Computed values

With PBEsol on HSE06 geometries, we obtain for interstitial O in α-quartz SiO2 (P3221) (charge -1, spin 1/2, about C1 symmetry, nucleus: O with 2 Si at 1.70 to 1.82 Å, part of the defect and with the most spin) (remark: the sign means little, as η is near 1) a ¹⁷O nuclear quadrupole coupling e²Qq/h of -6.69 MHz.